Calculated properties

| Crystal | Symmetry | Case | Functional | Remark | Result |
|---|---|---|---|---|---|
| HfC (hafnium carbide) | Fm-3m, No. 225 | B trapped at a vacancy of C | r²SCAN | not checked against measurements | common logarithm of the vacancy content per matrix atom that puts half of the B in B–vacancy complexes at 100 °C -39.4; common logarithm of the vacancy content per matrix atom that puts half of the B in B–vacancy complexes at 400 °C -21.6; common logarithm of the vacancy content per matrix atom that puts half of the B in B–vacancy complexes at 800 °C -13.4 |
| β-Ga2O3 | C2/m | Ca on Ga's site next to a vacancy of O, in its lowest form at each charge | r²SCAN | the supercell may bias an open shell's anisotropy; not checked against measurements | change in formation energy per unit tensile biaxial strain in the (001) plane for charge state +2 with the Fermi level at the valence band maximum -75 meV/%; formation energy change per unit tensile strain under [100] uniaxial stress, q = +2, EF at the valence band maximum 34 meV/% |
| the reaction AlH2I* → AlHI* + H* on Al-terminated NiAl(100) | - | - | RPBE//rev-vdW-DF2 | this method puts whole depositions too far uphill | ΔE_rxn (species adsorbed separately) -0.38 eV |
| bare Cu(111) | - | C atom (bonded to H and 2 C, and to Cu of the surface; one of 3 alike) of intact adsorbed (1,3-cyclohexadiene)(methylcyclopentadienyl)iridium, coverage 0.67 per nm² | RPBE ΔSCF on r²SCAN+rVV10 geometries | not checked against measurements; partly dissociated, with a bond stretched by over 18% | core-level C 1s binding-energy shift (relative to C bonded to H, 2 C and Ir in gaseous Ir(MeCp)(chd), a mean over 3 such atoms, after adding the adsorbate-free surface's work function) -1.45 eV |
| cubic zinc selenide | - | Ti dopant on a Zn site, total magnetic moment 0 μB for q = +2 and 1 μB for q = +1 | DD-r²SCAN | such values missed their lab check | vertical luminescence energy for conduction-band electron capture, initial defect charge +2 1.94 eV; E_abs for electron photoemission to the conduction band from q = +1 (vertical) 2.74 eV; vertical emission energy for recombination of a valence band hole with the defect in charge state +1 0.07 eV; vertical excitation energy from the VBM to the defect level, initial charge state +2 0.87 eV |
| single Bi atom adsorbed on Zn(0001) | - | - | GGA-PBEsol | the same calculation in r2SCAN+rVV10 missed its lab check on metal adatoms | E_ads (vs. isolated atom, negative = bound) -2.339 eV |
| a-In–Ga–Zn–O with cation ratio In:Ga:Zn = 2:3:1 | - | O atom (bonded to 2 In and 1 Ga; 3.03 Å from the defect) at an O vacancy holding one H (charge +1; as H on metal; the missing O was bonded to 1 In and 2 Ga; nearest metals Ga at 1.8 Å, In at 1.9 Å, Ga at 2.8 Å, Ga at 3.3 Å and Ga at 3.4 Å) | LAK on r²SCAN geometries | such values missed their lab check; a learned potential made the glass | ¹⁷O quadrupole coupling constant (C_Q) 4.50 MHz |
| bare (001) surface of monoclinic ZrO₂ | - | Mo atom (in ClMoO2; bonded to 2 O and Cl, and to 2 O of the surface) of reacted MoO2Cl2 (split into ClMoO2 (on O and Zr) and Cl (on Zr)), 0.93 nm⁻² coverage | r²SCAN+rVV10 | the surface is metastable, as it has a lower form; other products may be lower | Mo-O bond length (min) 1.77 Å; length of the longest molybdenum–oxygen bond 1.78 Å; internuclear distance of the molybdenum-chlorine bond 2.24 Å; length of the shortest bond from molybdenum to surface oxygen 1.92 Å; d_max(Mo–O_surf) 1.94 Å; height h above the top non-H atom of the adsorbate-free slab 1.0 Å |
| oxidation of the Si–H bond in the silicon cluster model Si(SiH₃)₃–H by HO₂⁻ in aqueous solution | - | microsolvated by 6 additional waters, 1 mol/L etchant, concerted oxidation | PBE0-D3(BJ)/SMD//B3LYP-D4 | this method missed its lab check | G_rel of the reactant complex (RC) at 25 °C, with the infinitely separated reactants set to zero 21.9 kJ/mol; free energy of activation (ΔG‡) measured from the separate reactants for rupture of the Si-H and O-O bonds to give new Si-O and H-O bonds at 25 °C 88.8 kJ/mol; G(product complex) − G(separated reactants) at 25 °C -396.6 kJ/mol |
| a-In–Ga–Zn–O with cation ratio In:Ga:Zn = 5:1:3 | - | O atom (neighbours In at 2.12 Å (which has 6 O), In at 2.24 Å (6 O), In at 2.24 Å (6 O), Zn at 2.48 Å (5 O)), no defects, quench #6, broadening = 1 eV, energy calibrated to expt. ZnO peak | r²SCAN with half a core hole | not checked against measurements; a learned potential made the glass | peak absorption cross section at the oxygen K edge (1st peak out of 4) 1.27 Mb; O K-edge XANES peak height (absolute cross section, 2nd of 4 peaks) 0.80 Mb; O K-edge absorption cross section at the 3rd of 4 peaks 0.80 Mb; oxygen K-edge X-ray absorption cross section at peak 4 of 4 0.43 Mb |
| H-terminated Si(100)-(2×1) (one H per dimer atom) | - | band of the rock of BH2 bonded to B (mixed with the wag of H bonded to two B; one mode per cell) at the reacting site after the step Si-H* + B2H6 → Si-B2H5* + H2, A_cell = 1.2 nm² | GGA-PBEsol | not checked against measurements; the product may have lower forms | IR intensity per cell with the field normal to the surface 0.3 km/mol |
| ferromagnetic Co(0001) surface with one top-plane Co atom replaced by Ta | - | - | r²SCAN+rVV10 on rescaled rev-vdW-DF2 geometries | the same calculation in rev-vdW-DF2 missed its lab check on pure metals | Ta-for-Co substitutional energy E_subst (reference states: pure solid Ta, pure ferromagnetic solid Co) 0.58 eV; energy of segregation from the corresponding site 4.0 Å deep to this site (negative if favorable) 0.06 eV |
| monoclinic hafnium oxide | - | pair made of an interstitial H atom and an Y dopant on a Hf site, defect charge +1, electron spin 1/2, point symmetry ~C1 | HSE | - | total spin-up minus spin-down population of the H atoms 0.00 electrons; total spin-up minus spin-down population of the Hf atoms -0.03 electrons; total spin-up minus spin-down population of the O atoms 1.04 electrons; total spin-up minus spin-down population of the Y atoms 0.00 electrons |
| a-In–Ga–Zn–O with cation ratio In:Ga:Zn = 3:1:1 | - | O atom (bonded to 4 In; 3.76 Å from the defect) at interstitial H (charge +1; as a hydroxyl; nearest metals Ga at 2.4 Å, In at 2.6 Å, Ga at 2.6 Å, In at 2.9 Å and In at 2.9 Å) | HSE06 on r²SCAN geometries | such values missed their lab check; a learned potential made the glass | ¹⁷O quadrupole coupling constant (C_Q) 1.41 MHz |
| the reaction AlCpCl* → AlCl* + (Cp)* on Al-terminated Ni2Al3(10-11) | - | - | rev-vdW-DF2 | the saddle has no imaginary mode on a rigid slab | Al-C separation at the saddle point for the dissociating bond 2.33 Å; zero-point energy correction to the forward activation energy 0.01 eV |
| clean rhodium (111) surface | - | ordered monolayer of the thiol C11H25NS (R-SH → RS* + ½ H2, R = 11-aminoundecyl), 4.02 molecules per square nanometre, with 1 in the computational cell | BEEF-vdW on rev-vdW-DF2 geometries | this kind of calculation missed its lab check; such changes were mostly too negative | work function shift relative to the uncoated surface -2.35 eV |
| I loss from adsorbed SiH₂I₂ to give SiH₂I* and I* on the Co/Si termination of CoSi(100) after preadsorption of 8.5 Cl atoms nm⁻² | - | lateral cell area: 1.17 nm² | rev-vdW-DF2 | this method missed its lab check on clean surfaces' barriers; the saddle has no imaginary mode on a rigid slab; the surface itself rearranges; the layer rearranges into a higher form than its reference, and a lower one may exist; the barrier may be too low, as DFT didn't follow the whole path; it binds differently on the clean surface | ΔΔE_TS (covered − clean, each vs. gas phase) 4.28 eV |
| a shorted capacitor of polar (Pca21) Hf0.5Zr0.5O2 (001) between Ta-ended TaN(111) electrodes | - | 8 cation planes thick, ordered alloy, rock-salt TaN strained to fit the film, abrupt single-domain model, polarization counted from cubic fluorite, with 1/2 O removed and 1/2 F added for each outermost cation at its top interface | PBEsol with a finer k-mesh on r²SCAN+rVV10 geometries | not checked against measurements; an electrode reconstructed | energy per unit area for upward polarization relative to downward -0.28 J/m^2 |
| zinc-blende GaP | F-43m | Si on Ga's site next to a vacancy of P, charge +1, spin 1/2, about Cs symmetry, nucleus: Ga with 4 P at 2.36 to 2.37 Å, 7.66 Å from the atom with the most spin, mean of 2 alike | HSE | this charge is never the stable one; the isotropic part lacks core polarization | smallest-magnitude principal value of the ⁶⁹Ga hyperfine tensor 32.4 MHz; gallium-69 hyperfine parameter along the principal axis of second-strongest coupling 33.1 MHz; gallium-69 hyperfine parameter along the principal axis of strongest coupling 40.9 MHz |
| gas-phase insertion SiH(N(CH3)2)3 + SiF2 → CH3N(CH3)Si(N(CH3)2)(SiHF2)N(CH3)CH3 | - | - | ωB97M-V//ωB97X-D3(BJ) | this method missed its lab check on activation energies | activation enthalpy at 298 K relative to the separated reactants on the singlet surface 81.4 kJ/mol |
| SiH₃SiHSiH₃ adsorbate on RhSi(011) in the MnP structure type (axis setting b < a < c), Si-terminated and precovered with 8.8 Cl atoms per nm² | - | lateral cell area: 1.58 nm² | r²SCAN+rVV10//rev-vdW-DF2 | the same calculation in rev-vdW-DF2 missed its lab check on clean surfaces; an adsorbed state may be short-lived | formation energy (reference species: SiH₄(g), H₂(g)) -1.76 eV |
| AlN(10-10) slab with each top Al terminated by a single NH₂ and each top N by a single H | - | surface N atom (bonded to 2 H and Al, and to Zr of the adsorbate; donating an H bond to N; 0.1 Å above the adsorbate-free surface's top heavy atom) beside the adsorbed product of the step N-H* + ZrCp(NMe2)3 → N-Zr(C5H5)(NMe2)2* + HNMe2, 1.08 nm⁻² coverage | r²SCAN+rVV10 | the product may have lower forms | internuclear distance of the nitrogen-hydrogen bond 1.02 Å; internuclear distance of the nitrogen-aluminum bond 1.87 Å; nitrogen–zirconium bond distance to the adsorbate 2.53 Å; hydrogen-bond distance from the donated H to the N acceptor 2.18 Å |
| NbSi₂ (niobium disilicide) | P6₂22, No. 180 | migration of the Pt interstitial | r²SCAN | - | Pt magnetic moment at the saddle point 0 μB; transition-state relaxation volume 22.3 Å³; closest Pt-Si contact in the saddle-point configuration 2.23 Å; closest Pt-Nb contact in the saddle-point configuration 2.62 Å |
| H-doped Al(111) (one substitutional dopant, site 4.7 Å below the surface) | - | H off-centre in the vacancy, vacancy formation energy included | RPBE on rescaled rev-vdW-DF2 geometries | the same calculation in rev-vdW-DF2 missed its lab check on pure metals | E_f(H_Al) with μ_H = ½ E(H₂, g) and μ_Al from bulk Al 1.09 eV |
| wurtzite GaN alloyed with Mg and Hf at 16.7% and 16.7% of the cation sites, respectively | - | (0001) epitaxial film, -2% biaxial strain, alloy modeled by one Ga₃₂Mg₈Hf₈N₄₈ SQS, polarization reversal of 48 formula units along the lowest path found without constraints | r²SCAN+rVV10 | not checked against measurements | ferroelectric switching barrier 87.4 meV per formula unit |
| a-In–Ga–Zn–O with cation ratio In:Ga:Zn = 10:1:1 | - | O atom (bonded to 2 In and 1 Zn; 3.60 Å from the defect) at an O vacancy holding one H (charge +1; as H on metal; the missing O was bonded to 2 In and 1 Ga; nearest metals In at 1.8 Å, In at 2.2 Å, Ga at 2.8 Å, In at 3.2 Å and In at 3.6 Å) | HSE06 on r²SCAN geometries | such values missed their lab check; a learned potential made the glass | ¹⁷O quadrupole coupling constant (C_Q) 4.49 MHz |
| amorphous In-Ga-O with In:Ga = 1:1 | - | Ga atom (bonded to 4 O; to 5 O without the defect; 3.01 Å from the defect) at interstitial H (charge +1; as a hydroxyl; nearest metals In at 2.5 Å, Ga at 2.7 Å, In at 2.7 Å, In at 2.8 Å and Ga at 2.9 Å) | HSE06 on r²SCAN geometries | such values missed their lab check; a learned potential made the glass; the sign means little, as η is near 1 | C_Q(⁷¹Ga) 31.5 MHz |
| adjacent substitutional niobium (on the tungsten site) and carbon (on the selenium site) in free-standing monolayer 2H-WSe₂ | - | - | rev-vdW-DF2 | not checked against measurements | binding energy Eb (neutral pair from neutral constituents, isolated defects minus complex) -0.11 eV |
| reaction Ru(hfac)2(CO)2(g) + 3/2 CH3OH(g) → Ru(s) + 4 CF3CHO(g) + C2H4(g) + 7/2 CO(g) | - | hfac: hexafluoroacetylacetonate | optB88-vdW//rev-vdW-DF2 | this method missed its lab check, putting depositions too far uphill | E_elec(products) − E_elec(reactants) 6.32 eV; Gibbs free energy change at 200 °C for gaseous reactants and products each at 1 bar 0.64 eV; Gibbs free energy change at 300 °C for gaseous reactants and products each at 1 bar -0.43 eV; Gibbs free energy change at 400 °C for gaseous reactants and products each at 1 bar -1.47 eV |
| gaseous AgC17H34O2P in the saturated vapor over solid Ag2(thd)2(PEt3)2 | - | crystal of discrete molecules packed in P-1, 2 f.u. in the primitive cell | rev-vdW-DF2 | this method missed its lab check on differences between like compounds; melting and decomposition are ignored; this method overstates metal-organics' vapor pressures, on average over tenfold; a very soft mode may overstate the entropy and pressure; this functional's sublimation energies depend on the pseudopotentials | mole fraction at the temperature giving a vapor pressure of 1 Torr 1 |
| alpha-cristobalite SiO₂ (101) surface carrying 4.9 × 10¹⁴ single silanols/cm² | - | band of the Hf-O stretch of OH bonded to Hf (the 3rd highest in wavenumber of 3 such; 2 modes per cell) at the reacting site after the step O-HfCl(OH)2* + H2O → O-Hf(OH)3* + HCl (earlier: HfCl4 binds at O-H and loses Cl as HCl, then H2O replaces the grafted group's Cl with OH, releasing HCl (twice)), A_cell = 1.6 nm² | rev-vdW-DF2 | such values missed their lab check in r2SCAN+rVV10; the product may have lower forms; less sure, as it couples to atoms that were held | intensity-weighted mean harmonic frequency 537 cm^-1 |
| restructured C54 TiSi₂(001) with 7.7 Br nm⁻² adsorbed on the initially bare surface | - | reaction Br(g) → Br(surface), A = 1.57 nm² per surface cell | RPBE//r²SCAN+rVV10 | not checked against measurements; a rebuilt layer, which a real surface needn't reach | avg. reaction energy, zero to current coverage -2.63 eV |